{"formula": "Si: silicon with 2 B added and 1 Si removed, structure 8a91e8", "xc": "PBEsol", "energy from the start [eV]": -0.44}
{"formula": "In2O3: In2O3 with 1 Ga, 1 O and 1 H added, and 1 In removed, in charge state +1, structure 41832c", "xc": "PBEsol", "energy from the start [eV]": -0.48}
{"formula": "GaN: the GaN(10−10) surface with 1 O and 3 H added, structure 31aa20", "xc": "PBEsol", "energy from the start [eV]": -0.52}
{"formula": "SiO2: α-quartz with 3 Ge and 1 O added, and 3 Si removed, in charge state −2, structure 8a6755", "xc": "r2SCAN", "energy from the start [eV]": -1.17}